DFT results

WF6 adsorbed on bare β-Si3N4(10-10), coverage 0.76 per nm², reacted: split into WF4 (on N) and 2 × F (on Si), 2 W-F bonds opened; r²SCAN+rVV10 (remark: not checked against measurements; other products may be lower); ΔE_ads, reactive, from the gas phase (exothermic < 0): -7.28 eV
F2 on amorphous HfO2 bearing 6.7 nm⁻² F, coverage 0.84 per nm², reacted: split into 2 × F (on Hf), 1 F-F bond opened; RPBE-D3//r²SCAN+rVV10 (remark: not checked against measurements; one small patch, and a learned potential made the glass; the surface is metastable, as it has a lower form; other products may be lower); ΔE_ads, reactive, from the gas phase (exothermic < 0): -3.04 eV
H2O2 adsorbed on hydroxylated wurtzite ZnO(0001) with 5.6 bridging OH per nm², coverage 0.92 per nm², reacted: split into O2H (on Zn) and H (on O), 1 O-H bond opened; rev-vdW-DF2//r²SCAN+rVV10 (remark: not checked against measurements; the slab has an unscreened polarization field; other products may be lower); ΔE_ads, reactive, from the gas phase (exothermic < 0): -1.63 eV